Calculated properties

According to r²SCAN+rVV10, the reaction Al* + 3 F* + 2 H2(g) → Al vacancy + AlH2F(g) + 2 HF(g) at a top Al atom (originally bonded to 5 F) on α-AlF3(01-12) at its fivefold-coordinated site (1.92 nm² cell) (remark: this method missed its lab check on which materials etch) has a ΔE_overall per atom removed of 9.16 eV.
According to HSE06-D3(BJ)//r²SCAN+rVV10, the reaction Hf* + 4 Cl* + HI(g) → Hf vacancy + HfCl3I(g) + HCl(g) at a top Hf atom (originally bonded to 4 O and 3 Cl) on Cl-terminated m-HfO2(-111) (9.2 Cl nm⁻²) (1.31 nm² cell) (remark: r2SCAN+rVV10 missed its lab check on which materials etch; includes the strain of a crowded layer; may include a rearrangement of the surface) has a ΔE_overall per atom removed of 1.97 eV.